First-principles data

When tetragonal C2 Fe1 Mn1 Y4 Zn2 (I4/mmm, #139) is calculated with PBEsol (remark: doubtful: the cell and its end members may not have kept one structure), the enthalpy of mixing ΔH_mix from the P4/mmm end members Y2FeZnC and Y2MnZnC is -3.699 meV/atom.